Simulation summary

(110) ordered TiIn$_{0.8}$Al$_{0.2}$ surface (P4/mmm, no. 123), film 8.3 angstroms in thickness
functional: HSE06 hybrid DFT
remark: doubtful: it includes the strain energy of another functional's geometry
E$_{surf}$: 1.52 J/m^2

(100) Ni5 O8 surface (C2/m, no. 12), film 4.5 angstroms in thickness
functional: HSE06 hybrid DFT
remark: not the ground state
E$_{surf}$: 0.64 J/m^2

(001) Bi1 S1 Te1 surface (C2/m, no. 12), film 11.3 angstroms in thickness
functional: DFT (PBEsol)
remark: doubtful: the k-mesh, or the interpolation on it, may be too coarse
E$_{surf}$: 0.25 J/m^2

RhPd5 (P4/mmm), (101) surface, 10.6 Å film
functional: AM05
remark: doubtful: it includes the strain energy of another functional's geometry
E$_{surf}$: 2.10 J/m^2

Ta4VGe3 (I4/mcm), (100) surface, 10.0 Å film
functional: r2SCAN meta-GGA
E$_{surf}$: 2.61 J/m^2

(001) C4 Ta2 Ti3 surface (C2/m, no. 12), film 6.5 angstroms in thickness
functional: vdW-DF-C09
remark: doubtful: it includes the strain energy of another functional's geometry
E$_{surf}$: 3.19 J/m^2

(100) Cs2 O4 U1 surface (I4/mmm, no. 139), film 4.4 angstroms in thickness
functional: r2SCAN+D3(BJ)-ATM
E$_{surf}$: 0.56 J/m^2

(100) Co1 Sb2 Sm1 surface (P4/nmm, no. 129), film 6.4 angstroms in thickness
functional: DFT (PBEsol)
E$_{surf}$: 0.96 J/m^2

(001) Mo1 Ni2 surface (Cmcm, no. 63), film 6.2 angstroms in thickness
functional: WC
remark: doubtful: it includes the strain energy of another functional's geometry
E$_{surf}$: 2.53 J/m^2

(101) Ba1 Se2 Zn1 surface (P4$_{2}$/m, no. 84), film 8.5 angstroms in thickness
functional: PET-OMat-S (machine-learned potential)
E$_{surf}$: 0.24 J/m^2

(010) Ga2 Mg1 Zn6 surface (Immm, no. 71), film 3.7 angstroms in thickness
functional: r2SCAN meta-GGA
E$_{surf}$: 1.02 J/m^2

(11$\bar{2}$0) As2 C2 Hf1 Ti3 surface (P3m1, no. 156), film 8.0 angstroms in thickness
functional: PET-MAD-S 1.6 (machine-learned potential)
E$_{surf}$: 2.41 J/m^2

(110) Au1 Fe1 Pd2 surface (P4/mmm, no. 123), film 5.9 angstroms in thickness
functional: r2SCAN meta-GGA
E$_{surf}$: 1.56 J/m^2

(11$\bar{2}$0) C1 Ga1 V2 surface (R$\bar{3}$m, no. 166), film 5.8 angstroms in thickness
functional: r2SCAN meta-GGA
E$_{surf}$: 2.59 J/m^2

(100) Ca1 Cu2 Ge1 S4 surface (I$\bar{4}$2m, no. 121), film 14.5 angstroms in thickness
functional: DFT (PBEsol)
E$_{surf}$: 0.72 J/m^2

(010) Co1 Hf1 Nb1 Si2 surface (C2/m, no. 12), film 3.8 angstroms in thickness
functional: r2SCAN+rVV10
remark: doubtful: it includes the strain energy of another functional's geometry
E$_{surf}$: 2.80 J/m^2

(100) Ag5 Al6 surface (C2/m, no. 12), film 9.3 angstroms in thickness
functional: EAM (force field)
E$_{surf}$: 1.02 J/m^2

(100) Ba1 Ga2 Ir1 Pt1 surface (P4/nmm, no. 129), film 6.6 angstroms in thickness
functional: r2SCAN+SOC
E$_{surf}$: 1.04 J/m^2

(110) alpha-CV$_{2}$ surface, film 10.6 angstroms in thickness
functional: HSE06 hybrid DFT
remark: doubtful: it includes the strain energy of another functional's geometry
E$_{surf}$: 3.45 J/m^2

(0001) Nb4 W3 surface (R$\bar{3}$m, no. 166), film 13.0 angstroms in thickness
functional: MACE-MPA-0 (machine-learned potential)
E$_{surf}$: 3.28 J/m^2

(11$\bar{2}$0) wurtsalt ZnZrN$_{2}$ surface, film 8.2 angstroms in thickness
functional: DFT (PBEsol)
E$_{surf}$: 1.59 J/m^2

(100) Ge1 In2 Pd5 surface (Pbam, no. 55), film 11.2 angstroms in thickness
functional: r2SCAN+SOC
remark: doubtful: it includes the strain energy of another functional's geometry
E$_{surf}$: 1.02 J/m^2

(001) Ba1 Ge1 Pd1 surface (P2$_{1}$3, no. 198), film 13.5 angstroms in thickness
functional: DFT (PBEsol)
E$_{surf}$: 0.96 J/m^2

(11$\bar{2}$0) Au2 Sb1 Sn1 surface (R3m, no. 160), film 4.1 angstroms in thickness
functional: DFT (PBEsol)
E$_{surf}$: 0.59 J/m^2